First-principles data

r2SCAN run on BaSrCaLaTe4 (P2/m, No. 10) finished: E_f = -1.94 eV per atom
WC run on Hf3TiO8 (R-3m, No. 166), pressurized to 15 GPa finished: CBM effective mass = 2.03 m_0
PBEsol run on Ba2PbO2S2 (P21/m, No. 11), at the lattice parameters of Ba2GeO2S2 finished: reciprocal of the direction-averaged inverse hole effective mass = 0.801 m_0
TM run on Sr2LuFeO6 (Fm-3m), +2% biaxial strain in the (001) plane (remark: not the ground state) finished: magnetic moment per atom = 0.30 Bohr magnetons per atom
PBEsol run on RhZn7 (Fm-3m), on the lattice of RhPd7 finished: mean nearest-neighbor separation = 2.730 Å, mean distance between the zinc site and the 12 closest atoms = 2.730 Å
r2SCAN run on Ti2Cu4Ni2B (I4/mmm, No. 139) finished: lowest zone-centre optic mode frequency (negative when imaginary) = -64.17 1/cm
PBEsol run on MgHg3S2Se2 (R3m, No. 160), +1% (0001) biaxial strain finished: V/N = 26.7 Å^3/atom
HSE06 run on SiSb (R3m) finished: calculated direct gap Eg,dir = 1.544 eV
HSE06 run on NbC (P-6m2, No. 187), +1.6% [0001] uniaxial strain finished: DOS near EF (about ±0.2 eV) = 0.606 states/eV per atom
BLYP+D3 run on Rb2CdPbTe4 (I-42m, No. 121) finished: calculated band gap Eg = 0.00 eV
HISS+SOC run on YZr2Ge4 (Immm, No. 71) finished: DOS near EF (about ±0.2 eV) = 0.286 states/eV per atom
MACE-MPA-0 (machine-learned potential) run on TiSi4C5 (R3m, No. 160) finished: lowest zone-centre optic mode frequency (negative when imaginary) = 118.4 1/cm
AM05 run on YHfPt6 (P4/mmm, No. 123) finished: calculated band gap Eg = 0.00 eV
rVV10 run on BTe3O3F15 (P63/m, No. 176), +3% (0001) biaxial strain finished: calculated band gap Eg = 3.41 eV
r2SCAN+rVV10 run on Nb3MoSe2Te6 (P3m1, No. 156), under uniaxial strain of -1.5% in the [1-100] direction, other dimensions fixed finished: DOS near EF (about ±0.4 eV) = 0.647 states/eV per atom, energy relative to the unstrained structure = 2.353 meV per atom, σ (uniaxial, tension positive) = -1.758 GPa
rSCAN run on VPd3 (Pm-3m, No. 221), -1% (001) biaxial strain (remark: doubtful: the cells may be in different spin or electronic states, so their differences needn't come from the stated change) finished: DOS near EF (about ±0.2 eV) = 1.087 states/eV per atom, avg. Fermi velocity vF = 2.380 10⁵ m/s, spin polarisation near the Fermi level = 77.75 %, largest on-site spin moment = 1.627 Bohr magnetons